Calculated properties

[r²SCAN+rVV10] AlMg₂CuS₄ in Pmn2₁, partner: Ag(001): r2SCAN+rVV10 work of adhesion Wad with Ag(001) = 0.87 J m-2, r2SCAN+rVV10 wetting ratio with Ag(001) = 0.34
[r²SCAN] HfTi2Ta3 in P3m1: elastic shear modulus = 35 GPa, Young's modulus E = 95 GPa
[HSE] V₃MgSi₂O₈ in R3̄m: calculated minimum direct band gap = 3.44 eV
[r²SCAN+rVV10] Fm-3m CoSi2(111) on Im-3m Ta(110): ideal work of separation = 4.35 J m-2, d_min (film–substrate) = 2.45 Å, interfacial contact potential = 0.252 eV
[a dielectric-dependent hybrid+SOC] β-Ga₂O₃/β-In₀.₅Al₀.₅GaO₃ heterostructure, strained to β-Ga₂O₃ (010): conduction band lineup (β-In0.5Al0.5GaO3 measured from β-Ga2O3) = -0.108 eV, calculated band gap Eg of β-Ga₂O₃ = 5.04 eV, calculated band gap Eg of β-In0.5Al0.5GaO3 = 4.69 eV
[r²SCAN+rVV10 with HSE06 band edges] MgPSe₃/PtO₂ heterobilayer (remark: this method failed a lab check: barrier for holes): valence band lineup (PtO₂ measured from MgPSe₃) = -1.55 eV
[r²SCAN] W9Re in P4/mmm: mean atomic volume = 16 Å^3/atom
[r²SCAN+rVV10 with HSE06 band edges] orthorhombic CaCl₂(110) on a rhombohedral KDyS₂(101̄4) substrate (remark: 4f levels left out): valence band lineup (CaCl₂ measured from KDyS₂) = -2.05 eV, conduction band lineup (CaCl₂ measured from KDyS₂) = 1.84 eV
[r²SCAN+rVV10 with HSE06 band edges] cubic CsF(110) on an orthorhombic Zn₂SnO₄(010) [spinel (110)] substrate, lattice match 2: valence band lineup (CsF measured from Zn₂SnO₄) = -2.05 eV, conduction band lineup (CsF measured from Zn₂SnO₄) = 2.48 eV
[r²SCAN+rVV10 with HSE06 band edges] cubic GaAs(111)A on a rhombohedral MgAl₂Se₄(0001) substrate, lattice match 2: valence band lineup (GaAs measured from MgAl₂Se₄) = 1.52 eV, conduction band lineup (GaAs measured from MgAl₂Se₄) = 0.872 eV
[r²SCAN+rVV10] fcc Au(111) grown on orthorhombic MgSiN₂(010): d_min (film–substrate) = 2.17 Å, interface dipole barrier = 0.858 eV
[r²SCAN] SnTi₆N₃ in P6₃/mmc: mean atomic volume = 13 Å^3/atom